Task: estimate the HSE06 on r2SCAN geometries result for an O atom (bonded to 3 In; 3.09 Å from the defect) at interstitial H (charge +1; as a hydroxyl; nearest metals Ga at 2.5 Å, Zn at 2.6 Å, Zn at 2.7 Å, In at 2.7 Å and Zn at 3.1 Å) in glassy InGaZnO4 (remark: such values missed their lab check; a learned potential made the glass).
Answer: ¹⁷O QCC (C_Q) 4.76 MHz

Task: estimate the LAK on r2SCAN geometries result for an O atom (bonded to 2 Ga and 1 Zn; 3.62 Å from the defect) at an O vacancy holding one H (charge -1; as H on metal; the missing O was bonded to 2 Ga and 2 Zn; nearest metals Zn at 1.9 Å, Ga at 2.1 Å, Ga at 2.1 Å, Zn at 2.2 Å and Zn at 3.2 Å) in amorphous Ga-Zn oxide (Ga:Zn = 1:1) (remark: such values missed their lab check; a learned potential made the glass; metals trap two of the electrons, and in HSE06 such forms are almost never as stable as charge +1).
Answer: ¹⁷O QCC (C_Q) -4.67 MHz

Q: What does r2SCAN with semicore states give for an O atom (bonded to 1 In, 1 Ga and 2 Zn at 1.96 to 2.17 Å) in non-crystalline In–Ga–Zn oxide with [In]:[Ga]:[Zn] = 1:2:1 (pristine, quenched model 2) (remark: such values missed their lab check; a learned potential made the glass)?
A: The ¹⁷O QCC (C_Q) is 3.67 MHz.

Task: estimate the LAK on r2SCAN geometries result for an O atom (neighbours Ga at 1.79 Å (which has 4 O), Ga at 1.80 Å (4 O); 2.17 Å from the defect) at an O vacancy holding one H (charge +1; as H on metal; the missing O was bonded to 2 In and 1 Ga; nearest metals In at 1.9 Å, In at 2.1 Å, Ga at 2.6 Å, Ga at 3.1 Å and Ga at 3.3 Å) in amorphous In-Ga mixed oxide with a molar In-to-Ga ratio of 2:1 (remark: such values missed their lab check; a learned potential made the glass; the sign means little, as η is near 1).
Answer: ¹⁷O QCC (C_Q) -4.42 MHz and electric field gradient asymmetry parameter 0.99

Q: What does r²SCAN give for an O atom (bonded to 2 In and 1 Ga; 3.21 Å from the defect) at interstitial H (charge +1; as a hydroxyl; nearest metals In at 2.6 Å, In at 2.7 Å, In at 2.8 Å, Ga at 3.0 Å and In at 3.2 Å) in non-crystalline In–Ga–Zn oxide with [In]:[Ga]:[Zn] = 10:1:1 (remark: such values missed their lab check; a learned potential made the glass)?
A: The ¹⁷O QCC (C_Q) is 4.97 MHz and the electric field gradient asymmetry parameter is 0.28.

Task: estimate the LAK on r2SCAN geometries result for an O atom (bonded to 1 In and 2 Ga; 2.29 Å from the defect) at interstitial H (charge -1; as H on metal; nearest metals In at 1.8 Å, In at 1.9 Å, Ga at 2.8 Å, Ga at 3.0 Å and Ga at 3.7 Å) in amorphous In-Ga mixed oxide with a molar In-to-Ga ratio of 3:1 (remark: such values missed their lab check; a learned potential made the glass; usually not the lowest form at this charge).
Answer: ¹⁷O QCC (C_Q) -5.43 MHz

Task: estimate the LAK on r2SCAN geometries result for an O atom (neighbours Ga at 1.78 Å (which has 4 O), Ga at 1.85 Å (4 O), In at 2.16 Å (6 O); 2.92 Å from the defect) at an O vacancy (charge +2; the missing O was bonded to 1 In and 2 Ga; nearest metals Ga at 2.6 Å, In at 2.7 Å, Ga at 2.8 Å, Zn at 3.3 Å and Ga at 3.3 Å) in non-crystalline In–Ga–Zn oxide with [In]:[Ga]:[Zn] = 2:1:2 (remark: such values missed their lab check; a learned potential made the glass).
Answer: ¹⁷O QCC (C_Q) -4.03 MHz and electric field gradient asymmetry parameter 0.45

Task: estimate the LAK on r2SCAN geometries result for an O atom (bonded to 2 Ga and 1 Zn at 1.83 to 2.03 Å) (the lower in coupling of 2 such) in amorphous In-Ga-Zn oxide (In:Ga:Zn = 1:3:2) (defect-free, quenched sample 1) (remark: such values missed their lab check; a learned potential made the glass).
Answer: ¹⁷O QCC (C_Q) 4.75 MHz

Q: What does HSE06 on r2SCAN geometries give for an O atom (bonded to 2 In, 1 Ga and 1 Zn; 3.36 Å from the defect) at interstitial H (charge +1; as a hydroxyl; nearest metals Zn at 2.5 Å, Zn at 2.7 Å, Zn at 2.8 Å, In at 2.9 Å and Ga at 3.6 Å) in non-crystalline In–Ga–Zn oxide with [In]:[Ga]:[Zn] = 4:2:3 (remark: such values missed their lab check; a learned potential made the glass)?
A: The ¹⁷O QCC (C_Q) is 1.58 MHz.

Task: estimate the HSE06 on r2SCAN geometries result for an O atom (bonded to 1 In, 2 Ga and 1 Zn; 3.49 Å from the defect) at interstitial H (charge +1; as a hydroxyl; nearest metals Ga at 2.4 Å, Ga at 2.5 Å, Ga at 2.8 Å, Ga at 2.8 Å and In at 3.2 Å) in non-crystalline In–Ga–Zn oxide with [In]:[Ga]:[Zn] = 2:3:1 (remark: such values missed their lab check; a learned potential made the glass; the sign means little, as η is near 1).
Answer: ¹⁷O QCC (C_Q) 3.87 MHz

Q: What does r²SCAN give for an O atom (bonded to 4 Zn; 2.42 Å from the defect) at an O vacancy (charge +2; the missing O was bonded to 4 Zn; nearest metals Zn at 1.9 Å, Zn at 2.4 Å, Zn at 2.7 Å, Zn at 2.8 Å and Ga at 3.1 Å) in amorphous Ga-Zn mixed oxide with a molar Ga-to-Zn ratio of 1:5 (remark: such values missed their lab check; a learned potential made the glass; includes a lasting rearrangement of the glass)?
A: The ¹⁷O QCC (C_Q) is -1.77 MHz and the electric field gradient asymmetry parameter is 0.15.

Task: estimate the HSE06 on r2SCAN geometries result for an O atom (bonded to 3 Ga; 2.95 Å from the defect) at an O vacancy (charge 0; the missing O was bonded to 3 Ga; nearest metals Ga at 1.4 Å, Ga at 1.5 Å, Ga at 2.3 Å, Ga at 3.2 Å and Ga at 3.6 Å) in glassy Ga2O3 (remark: such values missed their lab check; a learned potential made the glass; the sign means little, as η is near 1).
Answer: ¹⁷O QCC (C_Q) 6.06 MHz

Q: What does r²SCAN give for an O atom (bonded to 2 In and 2 Zn; to 2 In and 1 Zn without the defect; 3.93 Å from the defect) at interstitial H (charge +1; as a hydroxyl; nearest metals Zn at 2.3 Å, Zn at 2.3 Å, In at 2.6 Å, In at 2.9 Å and In at 3.0 Å) in amorphous In-Ga-Zn oxide (In:Ga:Zn = 3:1:2) (remark: such values missed their lab check; a learned potential made the glass)?
A: The ¹⁷O QCC (C_Q) is -2.51 MHz and the electric field gradient asymmetry parameter is 0.57.

Q: What does HSE06 on r2SCAN geometries give for an O atom (neighbours Ga at 1.86 Å (which has 4 O), Ga at 1.97 Å (5 O), In at 2.11 Å (6 O); 2.4 Å from the defect) at an O vacancy (charge 0; the missing O was bonded to 2 Ga and 1 Zn; nearest metals Zn at 1.5 Å, Ga at 1.6 Å, Ga at 2.3 Å, Ga at 2.5 Å and Ga at 3.4 Å) in non-crystalline In–Ga–Zn oxide with [In]:[Ga]:[Zn] = 2:1:1 (remark: such values missed their lab check; a learned potential made the glass)?
A: The ¹⁷O QCC (C_Q) is 5.09 MHz and the electric field gradient asymmetry parameter is 0.54.

Q: What does r²SCAN give for an O atom (neighbours Ga at 1.86 Å (which has 4 O), Zn at 2.02 Å (4 O), Zn at 2.12 Å (4 O), Ga at 2.17 Å (4 O); 2.31 Å from the defect) at interstitial H (charge -1; as H on metal; nearest metals Ga at 1.6 Å, Zn at 1.8 Å, Zn at 2.8 Å, Ga at 2.9 Å and Ga at 2.9 Å) in amorphous Ga-Zn mixed oxide with a molar Ga-to-Zn ratio of 1:2 (remark: such values missed their lab check; a learned potential made the glass; usually not the lowest form at this charge)?
A: The ¹⁷O QCC (C_Q) is 1.36 MHz and the electric field gradient asymmetry parameter is 0.16.

Q: What does HSE06 on r2SCAN geometries give for an O atom (bonded to 4 In; 3.73 Å from the defect) at interstitial H (charge -1; as a hydroxyl; nearest metals In at 2.6 Å, In at 2.7 Å, In at 2.7 Å, In at 3.2 Å and In at 3.2 Å) in amorphous In2O3 (remark: such values missed their lab check; a learned potential made the glass; it may ionize in a larger cell; metals trap two of the electrons, and in HSE06 such forms are almost never as stable as charge +1; includes a lasting rearrangement of the glass)?
A: The ¹⁷O QCC (C_Q) is 1.66 MHz.